First-principles data

r2SCAN+rVV10 gives a Sb atom (in C2H5OSb; bonded to O, and to O of the surface) of the adsorbed product of the step O-Sb(OEt)2* + H → O-Sb(OEt)* + EtOH (earlier: Sb(OEt)3 binds at O-H and loses OEt as EtOH) on α-cristobalite SiO$_2$ (101) with silanol number α$_{OH}$ = 4.9 nm⁻² (single silanols) (coverage 0.61 per nm²) (remark: the product may have lower forms) a bond length Sb-O of 1.96 Å, a bond length Sb-O (to the surface) of 1.98 Å and a height above the adsorbate-free surface's top heavy atom of 1.5 Å.